Calculated properties

With RPA@r²SCAN, we obtain for cubic strontium titanium tin oxide Sr₂TiSnO₆ (space group Fm3̄m, #225) (remark: doubtful: the cell and its end members may not have kept one structure) a mixing enthalpy with respect to Pm3̄m SrTiO₃ and Pm3̄m SrSnO₃ of -5.031 meV/atom.